Simulation summary

amorphous In-Ga mixed oxide with a molar In-to-Ga ratio of 2:1, In atom (with a share of the trapped electrons; neighbours O at 2.10, 2.24 and 2.28 Å; nearest metal Ga at 2.63 Å; 2.55 Å from the defect) at interstitial H (charge -1; as a hydroxyl; nearest metals In at 2.6 Å, In at 2.6 Å, In at 2.6 Å, Ga at 2.8 Å and In at 2.9 Å)
functional: r²SCAN
remark: such values missed their lab check, which had only other elements; a learned potential made the glass; it may ionize in a larger cell; metals trap two of the electrons, and in HSE06 such forms are almost never as stable as charge +1
quadrupole coupling C_Q of ¹¹⁵In: -470 MHz
field-gradient asymmetry η: 0.37

amorphous InGaZnO_x (In/Ga/Zn molar ratio 3/2/1), In atom (bonded to 5 O; 2.59 Å from the defect) at an O vacancy (charge +2; the missing O was bonded to 4 In; nearest metals In at 2.3 Å, In at 2.4 Å, In at 2.6 Å, In at 2.7 Å and Ga at 3.3 Å)
functional: LAK on r2SCAN geometries
remark: such values missed their lab check, which had only other elements; a learned potential made the glass; the structure isn't a minimum in HSE06
quadrupole coupling C_Q of ¹¹⁵In: 175 MHz

amorphous In-Ga mixed oxide with a molar In-to-Ga ratio of 1:2, In atom (bonded to 6 O at 2.11 to 2.29 Å) (the higher in coupling of 2 such), non-defective cell, melt-quench realization 5
functional: HSE06 on r2SCAN geometries
remark: such values missed their lab check, which had only other elements; a learned potential made the glass
quadrupole coupling C_Q of ¹¹⁵In: 213 MHz

amorphous In-Zn mixed oxide with a molar In-to-Zn ratio of 5:1, In atom (bonded to 6 O; 3.17 Å from the defect) at interstitial H (charge +1; as a hydroxyl; nearest metals In at 2.4 Å, In at 2.6 Å, Zn at 2.8 Å, In at 2.8 Å and In at 2.8 Å)
functional: HSE06 on r2SCAN geometries
remark: such values missed their lab check, which had only other elements; a learned potential made the glass
quadrupole coupling C_Q of ¹¹⁵In: 294 MHz

In2O3 in the amorphous state, In atom (bonded to 6 O; 2.51 Å from the defect) at interstitial H (charge -1; as a hydroxyl; nearest metals In at 2.5 Å, In at 2.6 Å, In at 2.6 Å, In at 2.7 Å and In at 3.0 Å)
functional: HSE06 on r2SCAN geometries
remark: such values missed their lab check, which had only other elements; a learned potential made the glass; it may ionize in a larger cell; metals trap two of the electrons, and in HSE06 such forms are almost never as stable as charge +1; includes a lasting rearrangement of the glass
quadrupole coupling C_Q of ¹¹⁵In: 186 MHz